Crystal; Space group; Case; Method; Result
AgCuNiSn; R-3m; -; PET-OMat-S (machine-learned potential); cell volume per atom 15.3 Å³/atom
Ti2InN; P63/mmc; Sb substituting for Ti, 1 in 16; AM05; density of states within about 0.4 eV of the Fermi energy 0.563 states/eV per atom